First-principles data

## monoclinic Au2HgSiS2Se2 (C2, No. 5)
PET-OMat-S (machine-learned potential) results
remark: without LO-TO splitting
maximum zone-center phonon frequency (no LO-TO splitting): 463 1/cm

## monoclinic Ga3AlN3As (Cm, No. 8)
r2SCAN+D3(BJ)-ATM results
mean atomic volume: 13.4 Å^3/atom

## rhombohedral Hf2V3Pt (R-3m, No. 166)
PBEsol results
mean atomic volume: 15.9 Å^3/atom

## orthorhombic MgZr3Au2NiAl2 (Amm2, No. 38), on the lattice of MgZr3Ir2NiAl2
r2SCAN results
DOS within ~0.2 eV of EF: 0.484 states/eV per atom